Simulation summary

DFT-r2SCAN predicts that Ca2GaGeN (space group P21/m) has a single-crystal elastic constant C11 of 131 GPa, a single-crystal elastic constant C12 of 35.5 GPa, a single-crystal elastic constant C13 of 35.1 GPa, a single-crystal elastic constant C22 of 167 GPa, a single-crystal elastic constant C23 of 19.0 GPa and a single-crystal elastic constant C33 of 97.1 GPa.